Computed values

N$_{4}$Nb$_{2}$RuTi in P$\bar{3}$m1 was studied in HSE, where its density of states within about 0.2 eV of the Fermi level equals 0.585 states/eV per atom.
Within r²SCAN, Mo$_{4}$Ti in R$\bar{3}$m (keeping the CrMo$_{4}$ lattice) is found to have a density of states within about 0.2 eV of the Fermi level of 0.490 states/eV per atom.
Within GGA-PBEsol, CuHfSc in I4mm is found to have a density of states within about 0.2 eV of the Fermi level of 1.339 states/eV per atom, a mean Fermi velocity of 2.200 10⁵ m/s, a shear modulus (Hill average) of 42.49 GPa, a Young's modulus (Hill average) of 111.1 GPa, an elastic constant C11 of 149.8 GPa and an elastic constant C12 of 56.13 GPa.
Within r2SCAN+SOC, Cu$_{3}$PtSr$_{2}$ in R$\bar{3}$m (keeping the Sr$_{2}$PtPd$_{3}$ lattice) is found to have a density of states within about 0.2 eV of the Fermi level of 0.473 states/eV per atom.
NbCuNi6 in Cmmm (-1% biaxial strain in the (001) plane) was studied in vdW-DF2, where its density of states within about 0.2 eV of the Fermi level equals 0.954 states/eV per atom.
VWO2 in R-3m was studied in GGA-PBEsol, where its density of states within about 0.2 eV of the Fermi level equals 0.588 states/eV per atom and its mean Fermi velocity equals 3.594 10⁵ m/s.
Within LDA, TiPdAuIn in F-43m is found to have a density of states within about 0.2 eV of the Fermi level of 0.572 states/eV per atom and a mean Fermi velocity of 4.188 10⁵ m/s.
TiPtCuAl in F-43m was studied in HSE, where its density of states within about 0.2 eV of the Fermi level equals 0.160 states/eV per atom and its mean Fermi velocity equals 2.842 10⁵ m/s.
Within WC, ZrCuAuZn in F-43m is found to have a density of states within about 0.2 eV of the Fermi level of 0.374 states/eV per atom and a mean Fermi velocity of 5.240 10⁵ m/s.
Ag5SnSb in P4/mmm was studied in HSE, where its density of states within about 0.2 eV of the Fermi level equals 0.277 states/eV per atom.
N$_{3}$Sc$_{4}$ in I4/mmm was studied in GGA-PBEsol, where its density of states within about 0.2 eV of the Fermi level equals 0.333 states/eV per atom, its shear modulus (Hill average) equals 127.8 GPa, its Young's modulus (Hill average) equals 306.4 GPa, its elastic constant C11 equals 346.3 GPa, its elastic constant C12 equals 82.12 GPa and its elastic constant C13 equals 82.87 GPa.
Within r2SCAN+SOC, scandium monogermanide in Cmcm (+3% shear, axes [001] and [100]) is found to have a density of states within about 0.2 eV of the Fermi level of 0.472 states/eV per atom, a mean Fermi velocity of 4.732 10⁵ m/s, an energy relative to the unstrained cell of 5.562 meV/atom and a shear stress of 3.127 GPa.
Within r2SCAN+rVV10, hexagonal MoHfSe2Te2 in P-6m2 (at the lattice parameters of TiMoSe2Te2) is found to have a density of states within about 0.2 eV of the Fermi level of 0.426 states/eV per atom.
Within rev-vdW-DF2, TaTi3C2N2 in P3m1 (on the lattice of TaMo3C2N2) is found to have a density of states within about 0.2 eV of the Fermi level of 0.570 states/eV per atom.
Within r²SCAN, Al$_{3}$Ru$_{2}$ in I4/mmm is found to have a density of states within about 0.2 eV of the Fermi level of 0.244 states/eV per atom, a Drude plasma energy (mean over directions) of 4.411 eV, a Drude plasma energy (in the basal plane) of 4.963 eV, a Drude plasma energy (along c) of 3.021 eV, a resistivity times mean free path, ρλ (mean over directions) of 16.90 10⁻¹⁶ Ω m² and a resistivity times mean free path, ρλ (in the basal plane) of 13.66 10⁻¹⁶ Ω m².
Zr2N in I41/amd (+1.5% biaxial strain in the (001) plane) was studied in mBEEF, where its density of states within about 0.2 eV of the Fermi level equals 0.445 states/eV per atom, its energy relative to the unstrained cell equals 7.475 meV/atom and its mean in-plane stress, positive in tension equals 4.940 GPa.